{"formula": "SrGa4O7", "sg": "C2/c, monoclinic", "case": "point defect Al_i", "xc": "DFT-r2SCAN", "remark": "with one Ga atom pushed out of its site, may include the filling of a band, with the framework broken", "binding energy for single-Al insertion [eV]": -0.17}
{"formula": "Ba4HfO6", "sg": "R-3c", "case": "interstitial Al", "xc": "DFT-r2SCAN", "binding energy for single-Al insertion [eV]": -2.49, "voltage on addition of one Al atom [V]": -0.83, "ΔV_rel(Al_i) [Å^3]": 33.1, "net cell magnetic moment change ΔM for one added Al atom [μB]": 1}
{"formula": "Na2SrMnV2O8", "sg": "P21/c", "case": "interstitial Al", "xc": "r2SCAN+U", "remark": "with the framework broken", "binding energy for single-Al insertion [eV]": 0.33}
{"formula": "TaV2C2", "sg": "R-3m, rhombohedral", "case": "point defect Al_i", "xc": "DFT-r2SCAN", "binding energy for single-Al insertion [eV]": -3.13, "voltage on addition of one Al atom [V]": -1.04, "ΔV_rel(Al_i) [Å^3]": 16.6, "net cell magnetic moment change ΔM for one added Al atom [μB]": 3.3}
{"formula": "calcium pyrovanadate", "sg": "P-1, triclinic", "case": "point defect Al_i", "xc": "DFT-r2SCAN", "binding energy for single-Al insertion [eV]": 2.02, "voltage on addition of one Al atom [V]": 0.67, "ΔV_rel(Al_i) [Å^3]": 12.6, "net cell magnetic moment change ΔM for one added Al atom [μB]": 3}
{"formula": "Ni5Ge2", "sg": "P63cm, hexagonal", "case": "point defect Al_i", "xc": "DFT-r2SCAN", "remark": "with the framework broken", "binding energy for single-Al insertion [eV]": 0.60}
{"formula": "Hf2BBi", "sg": "P63/mmc, hexagonal", "case": "point defect Al_i", "xc": "DFT-r2SCAN", "remark": "sensitive to the k-mesh", "binding energy for single-Al insertion [eV]": -3.00, "voltage on addition of one Al atom [V]": -1.00}
{"formula": "MgGa2GeN4", "sg": "I-42m, tetragonal", "case": "point defect Al_i", "xc": "DFT-r2SCAN", "remark": "with one Ge atom pushed out of its site, with the framework broken", "binding energy for single-Al insertion [eV]": -5.23}
{"formula": "dinickel nitride", "sg": "P4/mmm, tetragonal", "case": "point defect Al_i", "xc": "DFT-r2SCAN", "remark": "with one Ni atom pushed out of its site, with the framework broken", "binding energy for single-Al insertion [eV]": -0.59}